First-principles data

According to TASK on r²SCAN geometries, GaAlAs2 (P-4m2) with Be on 6.25% of the Ga sites (6.8×10²⁰ cm⁻³) (ordered alloy, periodic array of neutral dopants, at the undoped r2SCAN lattice, no spin-orbit coupling) (remark: not checked against measurements) has a Fermi velocity relative to that of the undoped band, corrected for supercell zone folding of 0.99, a spectral weight retained by the unfolded band at EF of 98 %, a Be character of the band at the Fermi surface of 0.8 % and a host band weight on the substitution site before doping (at the Fermi surface) of 0.9 %.

According to r²SCAN, Al-doped cubic ZnS (F-43m) with 1.56% of the Zn sites substituted (4.0×10²⁰ cm⁻³) (neutral dopants in a periodic supercell, undoped r2SCAN lattice parameters, without SOC) (remark: not checked against measurements) has a Fermi velocity relative to that of the undoped band, corrected for supercell zone folding of 1, a spectral weight retained by the unfolded band at EF of 98 %, an Al character of the band at the Fermi surface of 1.1 % and a host band weight on the substitution site before doping (at the Fermi surface) of 0.7 %.

According to TASK on r²SCAN geometries, Sb-substituted GaAs (F-43m, As-site dopant fraction 6.25%, dopant concentration 1.4×10²¹ cm⁻³) (neutral dopants in a periodic supercell, undoped r2SCAN lattice parameters, without SOC) (remark: not checked against measurements) has a v_doped/v_undoped (conduction band velocity, supercell folding corrected, at the filling level for one electron per dopant) of 1.01, an unfolded CB spectral weight at EF assuming 1 e⁻ per dopant of 97 %, a Sb-projected weight of the conduction band at the EF expected for one electron per dopant of 2.5 % and a wavefunction weight of the undoped conduction band on the replaced atom, at the nominal Fermi level for one electron per impurity atom of 2.4 %.

At the LAK on r²SCAN geometries level, SiGe (F-43m) with V replacing 1.56% of the Ge atoms (3.7×10²⁰ cm⁻³) (ordered alloy phase, periodic dopants in the neutral charge state, undoped r2SCAN lattice vectors, spin-orbit effects omitted) (remark: not checked against measurements) shows a Fermi velocity relative to that of the undoped band, corrected for supercell zone folding of 0.80, a spectral weight retained by the unfolded band at EF of 82 %, a V character of the band at the Fermi surface of 12 % and a host band weight on the substitution site before doping (at the Fermi surface) of 0.9 %.

At the r²SCAN level, beryllium-doped GaAlAs2 (P-4m2) with [Be_Ga] = 1.4×10²¹ cm⁻³ (12.5% of that sublattice) (ordered alloy phase, periodic dopants in the neutral charge state, undoped r2SCAN lattice vectors, spin-orbit effects omitted) (remark: not checked against measurements) shows a Fermi velocity relative to that of the undoped band, corrected for supercell zone folding of 0.98, a spectral weight retained by the unfolded band at EF of 97 %, a Be character of the band at the Fermi surface of 1.7 % and a host band weight on the substitution site before doping (at the Fermi surface) of 1.9 %.

According to TASK on r²SCAN geometries, InAs (F-43m) with F on 3.12% of the As sites (5.6×10²⁰ cm⁻³) (periodic array of neutral dopants, at the undoped r2SCAN+rVV10 lattice, site symmetry mm2, no spin-orbit coupling) (remark: not checked against measurements) has a v_doped/v_undoped (conduction band velocity, supercell folding corrected, at the filling level for one electron per dopant) of 0.90, an unfolded CB spectral weight at EF assuming 1 e⁻ per dopant of 75 %, a F-projected weight of the conduction band at the EF expected for one electron per dopant of 0.2 % and a wavefunction weight of the undoped conduction band on the replaced atom, at the nominal Fermi level for one electron per impurity atom of 1.2 %.

According to HSE06 on r²SCAN geometries, Mg-substituted AlAs (F-43m, Al-site dopant fraction 6.25%, dopant concentration 1.4×10²¹ cm⁻³) (neutral dopants in a periodic supercell, undoped r2SCAN lattice parameters, without SOC) (remark: not checked against measurements) has a Fermi velocity relative to that of the undoped band, corrected for supercell zone folding of 0.94, a spectral weight retained by the unfolded band at EF of 78 %, a Mg character of the band at the Fermi surface of 1.6 % and a host band weight on the substitution site before doping (at the Fermi surface) of 1.1 %.

At the HSE06 on r²SCAN geometries level, V-doped ZnO (P63mc, 2.78% of Zn sites substituted, 1.2×10²¹ cm⁻³) (neutral dopants in a periodic supercell, undoped r2SCAN lattice parameters, without SOC) (remark: not checked against measurements) shows a Fermi velocity relative to that of the undoped band, corrected for supercell zone folding of 1, a spectral weight retained by the unfolded band at EF of 97 %, a V character of the band at the Fermi surface of 1.9 % and a host band weight on the substitution site before doping (at the Fermi surface) of 1.3 %.